DFT results

Cd1 F3 Li1 (space group Pm-3m) by GW (G0W0 from PBE) → calculated VBM–CBM gap 5.38 eV
Au2 Cl1 I5 Rb2 (space group Cm), (100) plane strained biaxially by -3% by LDA → calculated VBM–CBM gap 0.37 eV
Hf1 O8 Zr3 (space group Amm2), (010) plane strained biaxially by +3% by PBE0@PBE → calculated VBM–CBM gap 6.83 eV
RuCuAg (space group I4mm), +1% biaxial strain in the (110) plane by PBE → calculated VBM–CBM gap 0.00 eV